Computed values

a-InGaZnO (In:Ga:Zn = 1:1:2), O atom (bonded to 3 Ga; 2.86 Å from the defect) at an O vacancy (charge +2; the missing O was bonded to 1 In and 2 Ga; nearest metals In at 2.2 Å, Ga at 3.0 Å, Ga at 3.0 Å, Zn at 3.1 Å and Ga at 3.4 Å) by r2SCAN (remark: such values missed their lab check; a learned potential made the glass) → ¹⁷O quadrupole coupling C_Q (eQV_zz/h) 5.50 MHz, EFG tensor asymmetry 0.19
hydroxylated monoclinic ZrO2(-111) with 4.5 bridging OH nm⁻², reaction O-[C3H9Si]* + Hf(NMe2)4 → O-Hf(NMe2)3* + [C3H9Si]NMe2 (Hf(NMe2)4 = tetrakis(dimethylamido)hafnium) at a full inhibitor layer of (dimethylamino)trimethylsilane (bound by SiMe3(NMe2) + H* → SiC3H9* + C2H7N; 3.0 per nm²), 1.33 nm² cell, gas at 10 Pa by transition-state theory on ωB97M-V//r2SCAN+rVV10 (remark: not checked against measurements; from a constrained structure, not a true saddle; with estimated vibrations) → log10[k(250 °C)/s⁻¹] for the adsorbed precursor state reacting -32.2
a bilayer of GaSe-type Ga2SSe (Se-Ga-Ga-S from the bottom) on H-MoTe2 in AbA BaaB stacking, sites lettered from the bottom, anions in capitals, strained to a common lattice by rev-vdW-DF2 (remark: not checked against measurements) → electrostatic potential step Δφ across the slab (vacuum above minus below) -215.4 mV, interlayer C-mode frequency (rigid-layer approximation) 15.2 cm^-1, interlayer breathing mode frequency in the rigid-layer approximation 27.0 cm^-1
wz-GaN:Zn,Hf with 25% Zn and 25% Hf as percentages of all cation sites, stress-free, one quasi-random Ga24Zn12Hf12N48 cell by HSE06 (remark: not checked against measurements) → cell length a 3.320 Å, c 5.217 Å
Ruddlesden-Popper Sr3Hf2O7, (001) film at +2% biaxial strain, space group Cmc21, the ideal Ruddlesden-Popper cell's axes a ≤ b, single domain at 0 K and fixed strain by r2SCAN+rVV10 with PBEsol's Born charges and ε∞ (remark: not checked against measurements; the cell is polar, so this may be a frozen ferroelectric's response) → out-of-plane dielectric constant between fields of ±1 MV/cm 15.9, out-of-plane induced polarization at 1 MV/cm 1.32 μC/cm², stored energy density at an out-of-plane field of 1 MV/cm 0.65 J/cm³
clean Cu(111) single-crystal surface, ordered monolayer of the phosphonic acid C6H2F5O3P (R-PO(OH)2 → RPO3H* + ½ H2, R = pentafluorophenyl), 3.64 molecules per nm², 2 per cell by rev-vdW-DF2 → average number of bonds to the surface 2.5 per molecule, mean d(O_mol–Cu_surf) 2.14 Å
bare RuAl(110) following chlorine adsorption, 4.0 × 10¹⁴ cm⁻² Cl added, 1.00 nm² cell by r2SCAN+rVV10 (remark: from a provisional projection; r2SCAN+rVV10's magnetism here may be an artefact) → avg. ICOHP (Ru–Al back bonds, intact), before modification, surface Ru binding 1 added Cl -1.94 eV, back-bond strength as mean ICOHP after modification, intact Ru–Al bonds of surface Ru bonded to 1 added Cl -1.83 eV
unpassivated silicon (100) in the p(2×2) tilted-dimer structure, Cl atom (in CH3AlCl; bonded to Al) of reacted AlMe2Cl (split into CH3AlCl (on Si) and CH3 (on Si)), coverage 0.85 per nm² by r2SCAN on r2SCAN+rVV10 geometries (remark: other products may be lower) → Bader charge on Cl in the ground state -0.83 e, Cl Bader charge (core-hole state, incl. hole charge) -0.02 e, adsorbate Bader electron gain in the core-hole state (overstates charge transfer) 0.31
amorphous ternary oxide containing gallium and zinc in a mole ratio of 1 to 1, O atom (neighbours Ga at 1.86 Å (which has 4 O), Ga at 1.89 Å (4 O), Zn at 1.96 Å (4 O); 3.16 Å from the defect) at an O vacancy (charge +2; the missing O was bonded to 2 Ga and 1 Zn; nearest metals Zn at 2.7 Å, Ga at 2.7 Å, Ga at 3.1 Å, Zn at 3.7 Å and Ga at 3.8 Å) by LAK ΔSCF on r2SCAN geometries (remark: not checked against measurements; a learned potential made the glass; without the cell's charged background, about 0.2 eV higher per unit of positive charge) → O 1s chemical shift in binding energy, referenced to the average of all O sites in the defect-free film 0.71 eV
the reaction BH2Br* → BH2* + Br* on Mo(321) by RPBE//rev-vdW-DF2 (remark: not checked against measurements) → ΔE of reaction with adsorbates at infinite separation -1.69 eV
low quartz (silica), complex formed by carbon incorporated on the silicon sublattice and fluorine incorporated on the oxygen sublattice, charge -1, atom: F with 1 Si at 1.66 Å, part of the defect by r2SCAN → ground-state Bader charge of F -0.87 e
nickel monosilicide [Pnma], freestanding 2.34 nm thick membrane with (010) surface orientation, made, 14 atomic layers, 300 K, current along [100] by PBEsol on rescaled r2SCAN geometries (remark: not checked against measurements) → G_ball/W 17.0 G₀/nm, G_ballistic/A 0.564 ×10¹⁵ S/m², ballistic conductance per area normalized to the bulk value 0.863, conductivity normalised by its bulk value at the same constant τ 0.691
anatase TiO2(001) with a terminal hydroxyl coverage of 4.7 OH/nm², reaction O-H* + AlMe3 → O-AlMe2* + CH4 (first ligand exchange), 1.28 nm² cell by HSE06-D3(BJ)//r2SCAN+rVV10 (remark: not checked against measurements; includes a rearrangement after desorption; other bonds change too) → desorption energy of the gas-phase product -0.18 eV
baddeleyite-type hafnium oxide, complex formed by magnesium incorporated on the hafnium sublattice and an oxygen monovacancy, charge -1, spin 1/2, on the O site with 3 Hf at a mean 2.08 Å, about C1 symmetry, nucleus: Hf with 6 O at 2.03 to 2.23 Å, with the most spin by DD-PBE0 on HSE06 geometries (remark: hardly checked against measurements for such a metal; the orbital term is left out, and may be large; the isotropic part lacks core polarization) → isotropic hyperfine coupling constant of ¹⁷⁷Hf 225 MHz, axial part (A∥ − A_iso)/2 of the ¹⁷⁷Hf hyperfine tensor 15.0 MHz
gas-phase dissociation Ga(allyl)Me → Ga(allyl) + CH3 by B2GP-PLYP-D3(BJ)//ωB97X-D3(BJ) (remark: not checked against measurements) → D_0 1.15 eV
the reaction Ru(EtCp)(dmpd)* → Ru(CH3C(CH)CHC(CH2)CH3)(EtCp)* + H* on Ru(0001) precovered with 1.3 dmpd per nm², 1.59 nm² cell, dmpd: 2,4-dimethylpentadienyl by rev-vdW-DF2 (remark: this method missed its lab check on clean surfaces' barriers) → ETS − EIS, with the adsorbed reactant as initial state 0.67 eV